Computed values

Calculations on P substituting for O (P_O) in tetragonal rutile tin dioxide with r2SCAN with HSE06 band edges (remark: a further charge may be stable; a charge may not be stable; this method missed its lab check) yield a maximum stable charge state of 5 e.

Calculations on Ir substituting for In (Ir_In) in indium gallium zinc oxide (ZnInGaO4) [#160] with DD-RSH-CAM (remark: the carriers may be the host's own; a charge may not be stable; a further charge may be stable) yield a maximum stable charge state of 4 e.

Calculations on Pt substituting for Zr (Pt_Zr) in monoclinic zirconia with r2SCAN with HSE06 band edges (remark: the carriers may be the host's own; a charge may not be stable) yield a maximum stable charge state of 2 e.

Calculations on Cr substituting for Al (Cr_Al) in zinc-blende aluminum phosphide [#216] with r2SCAN with HSE06 band edges (remark: this method missed its lab check) yield a maximum stable charge state of 1 e and a lowest stable defect charge state of -1 e.